Computed values

DFT-r2SCAN gives Dy₂PdGeO₆ (C2/c) a volume of 12.9 Å³ per atom.

r²SCAN+rVV10 predicts that Th₂PON (P3m1) has a formation energy of -2.60 eV per atom.

DFT-r2SCAN gives Ta₃Mo₂C₄ (P-3m1) a shear modulus of 142 GPa and a Young's modulus of 369 GPa.

PBEsol+DMFT at 600 K with J = 0.55 eV and a fixed double counting, paramagnetic gives Cr₃GaC (Pm-3m) (j: 0.55, double counting: fixed, bands: pbesol, kelvin: 600) a paramagnet's gap by DMFT of 0.0 eV, a mass enhancement by DMFT of 1.64, an electronic heat capacity coefficient γ by DMFT, per formula unit of 24.3 mJ/(mol K²), a paramagnet's largest lasting local moment along one axis by DMFT of 0.68 μB and a largest instantaneous local moment along one axis by DMFT of 2.05 μB.

r²SCAN+rVV10 predicts that La₂MgSnTe₆ (C2/m) has a density of 6.24 g/cm³, an energy above competing phases of 83 meV/atom, a cohesive energy of 4.04 eV/atom and a states at Fermi level of 0.19 per eV per atom.

DFT-r2SCAN gives Cr₆PdGa₄ (Cmc2₁) a formation energy of -0.09 eV per atom.

DFT-r2SCAN gives La₆Fe₂Ga (Immm) a density of 6.37 g/cm³, an energy above competing phases of 115 meV/atom, a cohesive energy of 4.03 eV/atom and a states at Fermi level of 0.81 per eV per atom.

DFT-r2SCAN gives ThFe₃Ni₂ (P6/mmm) a formation energy of -0.11 eV per atom.

r²SCAN+rVV10 predicts that Ga₇Te₁₀ (R32) has a shear modulus of 18 GPa and a Young's modulus of 43 GPa.

the learned potential PET-MAD, at its own relaxed structure and not DFT's predicts that Ga₉O₈ (C2/m) has a volume in a learned potential, at its own relaxed structure of 12.68 Å³ per atom, a formation energy in a learned potential, at its own relaxed structures of -1.523 eV per atom and an energy above rivals in a learned potential, at its own relaxed structures of 119 meV per atom.

DFT-r2SCAN gives Co₂Ni₆Cu₂H₅ (P-3m1) a formation energy of 0.03 eV per atom.

DFT-r2SCAN predicts that Ti2TaC (C2/m) has a density of 8.18 g/cm³, an energy above competing phases of 80 meV/atom, a cohesive energy of 6.72 eV/atom and a states at Fermi level of 0.79 per eV per atom.

DFT-PBEsol gives TiWFe₃Be (P6₃mc) a volume of 11.5 Å³ per atom.

rev-vdW-DF2 gives NaSn₂As₂ (R-3m) a density of 5.21 g/cm³, an energy above competing phases of -22 meV/atom and a states at Fermi level of 0.34 per eV per atom.

DFT-HSE06 gives YNb₃O₆ (Cm) a computed least direct gap of 1.53 eV.

DFT-r2SCAN predicts that Zr3Be3Si2B (Fdd2) has a density of 4.97 g/cm³, an energy above competing phases of 28 meV/atom, a cohesive energy of 5.61 eV/atom and a states at Fermi level of 0.25 per eV per atom.

DFT-r2SCAN gives MoRe₂Os₅C₂ (P-6m2) a shear modulus of 266 GPa and a Young's modulus of 657 GPa.

r²SCAN+rVV10 predicts that Pm₃TlN (Pm-3m) has a shear modulus of 60.6 GPa and a Young's modulus of 148 GPa.

DFT-r2SCAN gives Sr₄Fe₆PoO₁₂Te (I4mm) a formation energy of -2.04 eV per atom.

HSE06 with spin-orbit coupling gives Si₂BAs (Pna2₁) a computed band gap of 0.88 eV.

r²SCAN+U gives BaNi₂TiO₆ (Cm) a density of 5.69 g/cm³ and an energy above competing phases of 30 meV/atom.

DFT-r2SCAN gives SrPbYTaO₆ (P4₂/n) a volume of 14.3 Å³ per atom.

r²SCAN+rVV10 predicts that Pr₂Cd₃Sb₄ (P3m1) has a density of 6.56 g/cm³, an energy above competing phases of 22 meV/atom and a states at Fermi level of 0.13 per eV per atom.

r²SCAN+U gives α-SrCr₂O₄ a formation energy of -2.66 eV per atom.